Simulation summary

Crystal; Symmetry; System; Method; E(ε) − E(0) [meV/atom]; Average of the two in-plane principal stresses (tension taken as positive) [GPa]
titanite (CaTiSiO₅); #15; +3% biaxial strain in the (100) plane; LDA; 21.74; 9.847